Simulation summary

Crystal; Symmetry; Functional; Remark; Formation energy [eV/atom]
CuGePS; #160; SOGGA; doubtful: it includes the strain energy of another functional's geometry; -0.23
BaSr3La2O6; C2; TM; doubtful: it includes the strain energy of another functional's geometry; -2.82
HgLiKF6; #149; mBEEF; doubtful: it includes the strain energy of another functional's geometry; -1.90
Sn2Sc3LaSr2O12; #146; PBEsol; -; -2.96
RuY3Ba; #51; r2SCAN; -; -0.20
L12 Ru3Nb; #221; r2SCAN+D3(BJ); -; -0.15
Ba4SnGeBi4; #8; PBEsol; -; -0.70
GaIn4AsSb4; #160; PBEsol; -; -0.09
InPdPt; #12; BLYP; doubtful: it includes the strain energy of another functional's geometry; -0.30
Cu2NiCo; #10; PBEsol; -; 0.10
HgCaI2; #166; LDA; doubtful: it includes the strain energy of another functional's geometry; -1.29
Sc2MgO; #160; PBEsol; -; -1.52